First-principles data

Q: What does HSE06 ΔSCF on r2SCAN+rVV10 geometries give for a C atom (in C6H16N, which has no bond to the surface; bonded to 3 H and C; one of 3 alike) of reacted NEt3 (turned into C6H16N (with H from the slab, with no bond to the surface)) on amorphous SiO<sub>2</sub> surface at a coverage of 4.1 OH per nm² (adsorbed at a surface density of 0.69 × 10¹⁴ per cm²) (remark: its lab check passed, but had no case like this; one small patch, and a learned potential made the glass; the surface is metastable, as it has a lower form; other products may be lower)?
A: The E<sub>B</sub>(C 1s) (adsorbate-free surface E<sub>vac</sub> = 0, calibrated to one experimental line) is 290.87 eV.

Task: estimate the DFT-r2SCAN result for an In atom (bonded to 6 O; 3.60 Å from the defect) at interstitial H (charge +1; as a hydroxyl; nearest metals Ga at 2.3 Å, Ga at 2.7 Å, In at 2.8 Å, Zn at 2.9 Å and In at 3.0 Å) in InGaZnO<sub>4</sub> (amorphous, quench rate = 3 K/ps) (remark: such values missed their lab check, which had only other elements; a learned potential made the glass; includes a lasting rearrangement of the glass).
Answer: quadrupole coupling constant C_Q of ¹¹⁵In 202 MHz and electric field gradient asymmetry parameter 0.43

Q: What does a collision-limit estimate on ωB97M(2)//PBE0-D3(BJ) give for the gas-phase reaction LaCl3 → LaCl2 + Cl (remark: not checked against measurements)?
A: The log₁₀ of the upper-bound high-pressure-limit rate coefficient in s⁻¹ at 200 °C is -40.1, the log₁₀ of the upper-bound high-pressure-limit rate coefficient in s⁻¹ at 300 °C is -30.2 and the log₁₀ of the upper-bound high-pressure-limit rate coefficient in s⁻¹ at 400 °C is -23.2.

Task: estimate the r2SCAN ΔSCF on r2SCAN+rVV10 geometries result for a Hf atom (in C13H17HfO; bonded to O and 10 C, and to O of the surface) of the adsorbed product of the step O-H* + Hf(MeCp)2Me(OMe) → O-Hf(MeCp)2(OMe)* + CH4 on hydroxylated monoclinic HfO2(-111), with 2.3 terminal OH and 2.3 bridging OH per nm² (coverage 0.76 per nm²) (remark: not checked against measurements; the product may have lower forms; less sure for a transition metal in a compound).
Answer: core-level Hf 4f7/2 binding-energy shift (relative to Hf bonded to O and 11 C in gaseous Hf(MeCp)2Me(OMe)) 0.59 eV, initial-state part of the Hf 4f7/2 shift (relative to Hf bonded to O and 11 C in gaseous Hf(MeCp)2Me(OMe)) 1.50 eV and final-state (screening) part of the Hf 4f7/2 shift (relative to Hf bonded to O and 11 C in gaseous Hf(MeCp)2Me(OMe)) -0.91 eV

Task: estimate the r2SCAN with semicore states result for an O atom (bonded to 3 In at 2.06 to 2.13 Å) in amorphous In-Ga-Zn oxide (In:Ga:Zn = 5:1:3) (defect-free, quenched sample 3) (remark: such values missed their lab check; a learned potential made the glass).
Answer: C_Q (e²qQ/h) of ¹⁷O 4.91 MHz

Task: estimate the DFT-r2SCAN result for Cu at the symmetric (11-24)[1-100] tilt GB in Ru (hcp) (solute in place of Ru, solute density per area 1.55 nm⁻²).
Answer: shortest Cu–Ru interatomic distance 2.72 Å, copper solute charge by Bader partitioning 0.07 e and grain boundary expansion relative to the clean boundary, measured along the boundary normal -0.01 Å

Q: What does r2SCAN ΔSCF on r2SCAN+rVV10 geometries give for a surface Cu atom (bonded to 9 Cu, and to F of the adsorbate; level with the adsorbate-free surface's top heavy atom; one of 5 alike) beside reacted GeF4 (split into F3Ge (on Cu) and F (on Cu)) on pristine copper (111) substrate (adsorbed at a surface density of 1.14 × 10¹⁴ per cm²) (remark: its lab check passed, but had no case like this; other products may be lower)?
A: The binding energy E<sub>b</sub> of the copper 2p3/2 level with respect to the Fermi energy after calibration to one experimental line is 932.35 eV, the XPS chemical shift of Cu 2p3/2 from the substrate component is -0.45 eV, the ΔBE_initial(Cu 2p3/2) vs. substrate peak is -0.52 eV and the final-state term of ΔE<sub>B</sub>(Cu 2p3/2) relative to the substrate peak is 0.07 eV.

Q: What does transition-state theory on optB88-vdW//r2SCAN+rVV10 give for the reaction C5H9O* → C4H9* + CO* at a full inhibitor layer of pivalic acid (bound by tBuCOOH → C5H9O* + O* + ½ H2; 2.6 per nm²) on clean (110) surface of molybdenum (surface cell area 1.54 nm²) (remark: r2SCAN+rVV10 missed its lab check on layers' densities and losses)?
A: The activation energy of the forward reaction from the local Arrhenius slope at 250 °C is 1.67 eV, the decadic logarithm of the rate constant for the forward step in s⁻¹ at 250 °C is -2.8 and the log10 of the forward turnover frequency in s⁻¹ at 250 °C, neglecting the reverse reaction is -2.8.

Task: estimate the r2SCAN+rVV10//rev-vdW-DF2 result for the reaction CH3N* → CH2N* + H* on N/Ti-terminated TiN(100) (remark: the same calculation in rev-vdW-DF2 missed its lab check).
Answer: intrinsic activation energy of the surface step, from the adsorbed reactant 1.05 eV

Q: What does rev-vdW-DF2 give for B_Ir in the first atomic plane of stepped Ir(211) (structural relaxation displaces boron from the site)?
A: The height of B relative to the top atomic plane of the clean surface is -0.29 Å, the off-site relaxation distance of boron is 1.81 Å, the shortest B–Ir distance is 2.02 Å, the Bader charge on B is 0.37 e and the maximum relaxation distance of any host atom is 0.11 Å.

Q: What does r2SCAN-D4/SMD//B3LYP-D4 give for the aqueous cleavage of the Si-O bond of SiF3-OSi(OH)2F (a cluster model of SiO2) by HF2⁻ (3 further explicit waters, etchant at 1 mol/L, associative path) (remark: this method missed its lab check)?
A: The free energy of activation ΔG<sub>act</sub> (25 °C, max. rise from reactants or any prior minimum) is 22.7 kJ/mol and the log10 of the Eyring rate constant per bond (s⁻¹) at 25 °C and 1 M etchant is 8.8.

Task: estimate the RPBE at r2SCAN's lattice result for a substitutional N dopant paired with a substitutional Ge dopant (NSi–GeSi) in Si (charge 0, C3v symmetry, local vibrational mode: the only one, 2-fold degenerate).
Answer: harmonic mode frequency ω (64-site supercell, Brillouin zone sampled at one point) 620 1/cm